Calculated properties

interstitial hydrogen in an a-HfO2 stack contacted on both sides by TiN(001) electrodes (8.6 Å from the electrode's outermost atomic layer at interface 1, in the amorphous HfO2, 8.6×10¹³ cm⁻²) was studied in DFT-r2SCAN (remark: one site in one model), where its defect charge state in electronic equilibrium with the electrode equals -1 e, its ΔN_Bader of the electrode due to the defect (positive for electrons gained) equals -0.44, its Bader partial charge of H equals -0.48 e and its nearest-neighbor distance of the H atom, to Hf equals 1.83 Å.